According to r2SCAN meta-GGA, YMgB14 [Imma] has a reflectance at a wavelength of 450 nm of 30 %, a reflectance at a wavelength of 550 nm of 24 %, a reflectance at a wavelength of 633 nm of 22 % and a reflectance at a wavelength of 650 nm of 23 %. According to r2SCAN+rVV10, Sr2GaSnN [P21/m] has a reflectance at a wavelength of 450 nm of 42 %, a reflectance at a wavelength of 550 nm of 39 %, a reflectance at a wavelength of 633 nm of 36 % and a reflectance at a wavelength of 650 nm of 36 %. At the r2SCAN meta-GGA level, YNi4In6 [I-42m] shows a reflectance at a wavelength of 450 nm of 56 %, a reflectance at a wavelength of 550 nm of 60 %, a reflectance at a wavelength of 633 nm of 56 % and a reflectance at a wavelength of 650 nm of 56 %. At the r2SCAN meta-GGA level, Hf₃Pd [P4/mmm, No. 123] shows a reflectance at a wavelength of 450 nm of 54 %, a reflectance at a wavelength of 550 nm of 61 %, a reflectance at a wavelength of 633 nm of 65 % and a reflectance at a wavelength of 650 nm of 65 %. According to r2SCAN meta-GGA, ZrRhSi [P6̄2m, No. 189] has a reflectance at a wavelength of 450 nm of 50 %, a reflectance at a wavelength of 550 nm of 51 %, a reflectance at a wavelength of 633 nm of 52 % and a reflectance at a wavelength of 650 nm of 52 %. According to r2SCAN+rVV10, InSn₂Se₃ [Immm, No. 71] has a reflectance at a wavelength of 450 nm of 58 %, a reflectance at a wavelength of 550 nm of 58 %, a reflectance at a wavelength of 633 nm of 54 % and a reflectance at a wavelength of 650 nm of 53 %. According to r2SCAN meta-GGA, La3Pt2Ge3 [Cmcm] has a reflectance at a wavelength of 450 nm of 40 %, a reflectance at a wavelength of 550 nm of 43 %, a reflectance at a wavelength of 633 nm of 46 % and a reflectance at a wavelength of 650 nm of 46 %. At the r2SCAN meta-GGA level, HfNbMn₄ [F4̄3m, No. 216] shows a reflectance at a wavelength of 450 nm of 52 %, a reflectance at a wavelength of 550 nm of 54 %, a reflectance at a wavelength of 633 nm of 56 % and a reflectance at a wavelength of 650 nm of 57 %. At the r2SCAN meta-GGA level, Zr2Ta3W [R-3m] shows a reflectance at a wavelength of 450 nm of 59 %, a reflectance at a wavelength of 550 nm of 58 %, a reflectance at a wavelength of 633 nm of 54 % and a reflectance at a wavelength of 650 nm of 54 %. At the r2SCAN meta-GGA level, Sr₂ZnAl₂ [Immm, No. 71] shows a reflectance at a wavelength of 450 nm of 58 %, a reflectance at a wavelength of 550 nm of 62 %, a reflectance at a wavelength of 633 nm of 61 % and a reflectance at a wavelength of 650 nm of 61 %. According to r2SCAN meta-GGA, Fe₃Rh₄Ge [P4/mmm, No. 123] has a reflectance at a wavelength of 450 nm of 64 %, a reflectance at a wavelength of 550 nm of 63 %, a reflectance at a wavelength of 633 nm of 62 % and a reflectance at a wavelength of 650 nm of 63 %. At the r2SCAN meta-GGA level, Ca₂Pd₂Ag [Immm, No. 71] shows a reflectance at a wavelength of 450 nm of 45 %, a reflectance at a wavelength of 550 nm of 51 %, a reflectance at a wavelength of 633 nm of 47 % and a reflectance at a wavelength of 650 nm of 49 %.